DFT results

| Compound | System | Method | Result |
|---|---|---|---|
| gas-phase reaction Zn(acnac)2 → Zn(acnac) + acnac | acnac: 4-methylamino-3-penten-2-onato | PBE0-D3(BJ) | Zn-N internuclear distance to the outgoing ligand in the undissociated reactant 1.971 Å; Zn-O internuclear distance to the outgoing ligand in the undissociated reactant 1.943 Å; cumulative Wiberg-Mayer bond order of the leaving ligand to the remaining fragment 0.46; q_Bader(leaving ligand) in the reactant -0.65 e; vertical bond dissociation energy, electronic energy only 459 kJ mol⁻¹ |
| gas-phase reaction ZnMe(NEtMe) → ZnMe + NEtMe | - | PBE0-D3(BJ) | Zn-N internuclear distance to the outgoing ligand in the undissociated reactant 1.811 Å; cumulative Wiberg-Mayer bond order of the leaving ligand to the remaining fragment 0.47; relaxed force constant of the bond that breaks 336 N/m; q_Bader(leaving ligand) in the reactant -0.55 e; vertical bond dissociation energy, electronic energy only 295 kJ mol⁻¹ |
| gas-phase reaction Zn(NH2)(NMe2) → Zn(NMe2) + NH2 | - | PBE0-D3(BJ) | Zn-N internuclear distance to the outgoing ligand in the undissociated reactant 1.797 Å; cumulative Wiberg-Mayer bond order of the leaving ligand to the remaining fragment 0.58; relaxed force constant of the bond that breaks 308 N/m; q_Bader(leaving ligand) in the reactant -0.53 e; vertical bond dissociation energy, electronic energy only 363 kJ mol⁻¹ |
| gas-phase reaction ZnH(NMe2) → ZnH + NMe2 | - | PBE0-D3(BJ) | Zn-N internuclear distance to the outgoing ligand in the undissociated reactant 1.802 Å; cumulative Wiberg-Mayer bond order of the leaving ligand to the remaining fragment 0.44; relaxed force constant of the bond that breaks 354 N/m; q_Bader(leaving ligand) in the reactant -0.55 e; vertical bond dissociation energy, electronic energy only 293 kJ mol⁻¹ |